Computed values

Crystal  Space group  Method  Formation energy [eV per atom]
Ba2Mn2SbAsF2  P4mm  DFT (r2SCAN)  -2.15
LiTcN2  P6_3/mmc  DFT (r2SCAN)  -0.59